At the optB88-vdW level, Sb-site Se (site 1 of 6) in In5Al3As2Sb6 in Pm, monoclinic (1 of 12 replaced) (remark: doubtful: it includes the strain energy of another functional's geometry) shows a substitution energy of -0.43 eV.

According to DFT (PBEsol), the (110) face of ZnPo (zinc polonide) in F-43m, cubic (11.1 Å thick film) has an ionization energy of 4.68 eV.

According to WC, Lu2Cu2O5 in C2/m has a density of states within about 0.4 eV of the Fermi level of 0.240 states/eV per atom.

At the r2SCAN meta-GGA level, Ga6Al2PNAs6 in Amm2, orthorhombic shows a density of 4.873 g/cm³, a mean distance to the nearest neighbour of 2.270 Å, a lattice constant a of 7.801 Å, a lattice constant b of 7.748 Å, a lattice constant c of 10.90 Å and a mean distance from P to its 4 nearest neighbours of 2.387 Å.

According to HSE06 hybrid DFT, Au8In2SnPbSb4 in Cmmm, orthorhombic has a calculated band gap of 0.00 eV.

According to HISS, KBH4 (potassium borohydride) in P42/nmc, tetragonal has a calculated smallest direct gap of 8.062 eV.

According to r2SCAN meta-GGA, the (010) face of La2CoAg in P21/m, monoclinic (8.9 Å thick film) has a work function of 2.63 eV.

At the HISS+SOC level, the (100) face of ZrNiCuSi2 in I-4m2, tetragonal (3.7 Å thick film) shows a calculated band gap of 0.00 eV.

According to HSE06 hybrid DFT, the (010) face of ordered In0.8Ga0.2Te in Immm, orthorhombic (9.2 Å thick film) has a calculated band gap of 0.00 eV.

At the WC level, the (10-10) face of Ca3PdAl3Ge2 in P-62m, hexagonal (12.0 Å thick film) (remark: doubtful: it includes the strain energy of another functional's geometry) shows a surface energy of 1.18 J/m2.

At the r2SCAN meta-GGA level, the (100) face of ZrTaC2 in P4/nmm, tetragonal (6.4 Å thick film) shows a mean distance to the nearest neighbour of 2.143 Å, a distance between the film's outermost nuclei of 4.799 Å and a shortest distance between two atoms of 2.097 Å.

At the HSE06 hybrid DFT level, Ti3Mo3Ru7 in R3m, rhombohedral shows a density of states within about 0.4 eV of the Fermi level of 0.930 states/eV per atom.

At the PBEsol+DMFT level, the (100) face of LaCo2AsN in Cmcm, orthorhombic (7.5 Å thick film) shows a largest lasting moment of a d shell in the paramagnet of 0.559 μB, a largest instantaneous moment of a d shell of 1.576 μB and a mass enhancement of the quasiparticles of 1.789.

At the PET-OMat-S (machine-learned potential) level, the (111) face of Ti3Te in Pm-3m, cubic (11.8 Å thick film) shows a surface energy of 1.07 J/m2.

At the EAM (force field) level, PdPtCu5 in Cm, monoclinic shows a volume of 12.7 Å³/atom.

At the r2SCAN meta-GGA level, La substituting for Y (next to 2 Au and 4 Se) in Y5AuSe4 in I4/m (1 in 20) shows a density of states within about 0.4 eV of the Fermi level of 0.433 states/eV per atom.

At the SCAN+rVV10 level, S-site Br in Cu2ZnSnSSe3 in P1, triclinic (1 of 4 replaced) (remark: doubtful: it includes the strain energy of another functional's geometry) shows a substitution energy of 0.67 eV.

According to DFT (PBEsol), TaMoN2 in P-6m2, hexagonal (remark: without LO-TO splitting) has a highest zone-center phonon frequency of 611 cm-1.

At the DFT (PBEsol) level, RbAlS2 in Ama2, orthorhombic shows a formation energy of -1.29 eV/atom.

According to PET-OMAD-S (machine-learned potential), the (100) face of Tl2HgSnTe4 in I-42m, tetragonal (8.4 Å thick film) has a surface energy of 0.18 J/m2.

At the r2SCAN+SOC level, W-site Al (10-fold site) in NbWS3Te in Pmm2, orthorhombic (1 of 4 replaced) shows a density of states within about 0.4 eV of the Fermi level of 0.378 states/eV per atom.

According to r2SCAN meta-GGA, a neutral Se-on-Cd antisite (site 5 of 8) in Cd4SSe3 in Pm (32-atom cell, from the pure elements) has a formation energy of 3.43 eV.

According to rVV10, an ultrathin sheet of ordered W0.5Mo0.5Te2 in Cmm2, orthorhombic (1 layer thick) has a cleavage energy of 0.42 J/m2.

At the optPBE-vdW level, the (010) face of La3NPBi in P21/m, monoclinic (6.5 Å thick film) shows a work function of 2.77 eV.